| Formula | Space group | Case | Functional | Remark | Result |
|---|---|---|---|---|---|
| GeI3 | R-3 | -3% biaxial strain in the (10-10) plane | GW (G0W0 from r2SCAN) | - | computed lowest direct bandgap 3.882 eV |
| Ag5Ti | P4/mmm | - | DFT-PBEsol | - | reflectance (589 nm) 65.17 %; real refractive index (589 nm) 1.824; imaginary refractive index (589 nm) 3.602; real refractive index (193 nm) 0.992; imaginary refractive index (193 nm) 1.646 |
| AlFeMnW | F-43m | - | DFT-r2SCAN | - | lowest Γ-point phonon frequency excluding acoustic modes (imaginary reported as negative) 194.9 1/cm |
| AsFO | Cc | - | TASK | - | computed lowest direct bandgap 5.626 eV |
| FeNiPt2 | I4/mmm | - | PET-OMat-S (machine-learned potential) | - | volume per atom 13 Å³ per atom |
| AlCo5Mo2 | Amm2 | - | SevenNet-l3i5 (machine-learned potential) | - | lowest Γ-point phonon frequency excluding acoustic modes (imaginary reported as negative) 45.37 1/cm |
| AlGa4In3P8 | Pm | +2.25% shear strain between [100] and [010] | HSE06@PBE | - | computed lowest direct bandgap 1.765 eV |
| GaS (gallium monosulfide) | P63/mmc | started as NiAs type | DFT-PBEsol | - | volume per atom 18 Å³ per atom |
| RaSb2O6 | P-31m | +3% biaxial strain in the (0001) plane | DFT-r2SCAN | - | volume per atom 17 Å³ per atom |
| TiNb5Ga2C2 | Amm2 | - | DFT-PBEsol | - | θ_D from elastic constants 493.1 K |
| MnPtGa2 | P4/mmm | - | DFT-PBEsol | not the ground state | volume per atom 14 Å³ per atom |
| Pb5MgSe3Te3 | P3m1 | - | GFN1-xTB (tight binding) | - | Hill shear modulus 30.16 GPa; Young's modulus (Voigt–Reuss–Hill average) 80.11 GPa; single-crystal elastic constant C11 112.0 GPa; single-crystal elastic constant C12 55.96 GPa; single-crystal elastic constant C13 66.70 GPa; single-crystal elastic constant C33 95.51 GPa |
| FeIn5Ni4 | P4/mmm | - | TM | doubtful | degree of spin polarisation around E_F -21.00 % |
| Cd3MgSSe3 | P3m1 | - | PET-OMat-S (machine-learned potential) | - | bulk modulus 46 GPa |
| AlMo4W | C2/m | - | DFT-r2SCAN | - | density of electronic states g(E) within roughly 0.2 eV on either side of the Fermi level 0.518 states/eV per atom |
| AgAuPdSn | Ama2 | on the lattice of AuCuPdSn | TM | - | density of electronic states g(E) within roughly 0.2 eV on either side of the Fermi level 0.356 states/eV per atom |
| Hf2NbSSe2Te3 | Cm | - | MACE-MPA-0 (machine-learned potential) | doubtful: it includes the strain energy of another functional's geometry | formation energy -0.9 eV atom⁻¹ |
| AlPRu3Y | P-6m2 | - | MGGAC | doubtful | density of electronic states g(E) within roughly 0.2 eV on either side of the Fermi level 0.857 states/eV per atom |
| Al5GaNi6 | Cmmm | - | DFT-r2SCAN | - | density of electronic states g(E) within roughly 0.4 eV on either side of the Fermi level 0.435 states/eV per atom |
| ordered CdSe0.8Te0.2 | R3m | - | DFT-HSE06 | - | a-axis lattice constant 4.403 Å; unit cell dimension c 53.98 Å; mass per unit volume 5.527 g/cm³; mean nearest-neighbor separation 2.675 Å; minimum first-shell distance around Se 2.653 Å; first-shell Se bond distance (max.) 2.681 Å |
| full-Heusler Co2GaZr | Fm-3m | - | PBEsol+DMFT | - | largest paramagnetic-state d-shell local moment at long times 0.402 μB; highest instantaneous on-site magnetic moment of the d electrons 1.441 μB; quasiparticle mass renormalisation 1.770 |
| Cu6Pt | R-3 | - | EAM (force field) | - | volume per atom 12 Å³ per atom |
| NiO2Sr | Cmcm | - | DFT-PBEsol | - | formation energy -1.7 eV atom⁻¹ |
| Ba4Pd2Au | R-3m | - | DFT-PBEsol | - | density of electronic states g(E) within roughly 0.2 eV on either side of the Fermi level 0.522 states/eV per atom |
| C18H12F4 | P-1 | -1% uniaxial strain along [010] | non-SCC DFTB+LJ (tight binding) | doubtful | effective mass of electrons 6.02 m₀ |
| AlGaK2S4 | C2 | on the lattice of Rb2AlGaS4 | DFT-r2SCAN | doubtful: this method may have relaxed the cell to another structure than the given one | computed electronic band gap 3.5 eV |
| CdPd7 | Fm-3m | - | GFN1-xTB (tight binding) | - | Hill shear modulus 20.07 GPa; Young's modulus (Voigt–Reuss–Hill average) 57.12 GPa; single-crystal elastic constant C11 139.0 GPa; single-crystal elastic constant C12 115.5 GPa; single-crystal elastic constant C44 28.76 GPa; VRH Poisson's ratio 0.423 |
| BaCaCu4O6 | P21/m | - | r2SCAN+rVV10 | - | volume per atom 14 Å³ per atom |
| MnSn2 (manganese distannide) | I4/mcm | +0.8% uniaxial strain along [001] | PBEsol+DMFT | - | largest paramagnetic-state d-shell local moment at long times 2.205 μB; highest instantaneous on-site magnetic moment of the d electrons 2.771 μB |
| AlTa | Pm-3m | - | MS2 | - | volume per atom 16 Å³ per atom |
| RuIr3 | Pm-3m | on the lattice of FeIr3 | DFT-HSE06 | doubtful | average v_F 8.982 10⁵ m/s |
| AlLa2MnO6 | R-3 | - | DFT-PBEsol | - | density of electronic states g(E) within roughly 0.2 eV on either side of the Fermi level 0.305 states/eV per atom; degree of spin polarisation around E_F 99.86 %; maximum spin magnetic moment on a single atom 3.320 μB |